Calculated properties

Task: estimate the r²SCAN+rVV10 result for amorphous HfO2 with an initial OH density of 6.7 × 10¹⁴ cm⁻², after adsorbing 0.8 × 10¹⁴ HF cm⁻² (1.20 nm² cell) (remark: a rebuilt layer, which a real surface needn't reach; from a provisional projection; one patch of a glass that a learned potential made).
Answer: avg. ICOHP (Hf–O back bonds, intact), before modification, surface Hf binding 1 added F -4.87 eV